With DFT-LDA, we obtain for a neutral molybdenum-on-tellurium antisite (Mo_Te) (site 3 of 3) in MoVSeTe3 (space group P3m1) (24-atom cell, from the pure elements) (remark: doubtful: it includes the strain energy of another functional's geometry) a formation energy E_f of 4.47 eV.